r²SCAN run on AcAmN2 (R-3m, no. 166) finished: Ac 6d electron count per atom (filled states) = 1.4, actinium 6d band centre (filled states only, Fermi level at zero) = -2.28 eV, Ac 5f electron count per atom (filled states) = 0.4, actinium 5f band centre (filled states only, Fermi level at zero) = -2.37 eV, Am 6d electron count per atom (filled states) = 1.4, americium 6d band centre (filled states only, Fermi level at zero) = -2.40 eV